{"compound": "Pb3Ge3WO12", "space_group": "R3", "system": "+2% biaxial strain in the (0001) plane, other dimensions held", "method": "GGA-PBEsol", "strain energy [meV/atom]": 2.237, "mean biaxial stress (tension positive) [GPa]": 1.192}